1. Mn4RhCo3 in I4/mmm, (1 0 0) surface, 8.1 Å film: PBEsol magnetic moment 1.97 μB per atom
2. LuScFe4C4 in F222: HSE06 volume per atom 10.3 Å3/atom
3. CaMgAgGa in F-43m, (1 1 0) surface, 9.8 Å film: HSE06 calculated VBM–CBM gap 0.00 eV
4. HfNb2Sn in P2_1/m, (1 0 0) surface, 4.2 Å film: r2SCAN workfunction 3.98 eV
5. Na2PuCl6 in C2/m: PET-OMat-S (machine-learned potential) ΔHf -1.97 eV per atom
6. Ti2Rh6B in Fm-3m, substitutional niobium on the titanium site, 1 in 8: r2SCAN density of electronic states g(E) within roughly 0.4 eV on either side of the Fermi level 0.521 states/eV per atom
7. Cs2Ca2PAs in P4mm: PBEsol calculated width of the largest electronic gap close to EF 1.576 eV, calculated electronic gap between occupied and empty levels 1.576 eV
8. NaIBr2 in P63/mmc, (11-20) surface, 6.9 Å film: LDA E_vac − E_VBM 5.87 eV
9. LaRuSbO6 in P312, Fe substituting for Ru, 1 in 6: vdW-DF2 net magnetic moment of the simulation cell (spin only) 12 Bohr magnetons, maximum atom-resolved spin moment 1.591 Bohr magnetons
10. Pt4Pd4Bi in I4/mmm, neutral bismuth-on-palladium antisite defect, 27-atom cell: HSE06 density of electronic states g(E) within roughly 0.4 eV on either side of the Fermi level 0.561 states/eV per atom
11. Pt5Cu3 in R-3m: SevenNet-0 (machine-learned potential) elastic stiffness c44 48.66 GPa, Poisson's ratio (Hill) 0.388
12. Sr2GeS4 in P2_1/m: PBEsol calculated width of the largest electronic gap close to EF 2.176 eV, calculated electronic gap between occupied and empty levels 2.176 eV
13. GdLuO3 in Pnma, (0 0 1) surface, 11.2 Å film: HISS calculated VBM–CBM gap 4.70 eV
14. Li2CaAg2P2 in R-3m, (10-11) surface, 10.9 Å film: LDA E_vac − E_VBM 3.89 eV
15. Sc4C3 in I-43d, substitutional bismuth on the scandium site, 1 in 16: HSE06 (remark: doubtful: it includes the strain energy of another functional's geometry) energy of substitution 4.57 eV
16. RbAg3Te2 in C2/m: rev-vdW-DF2 volume per atom 35.6 Å3/atom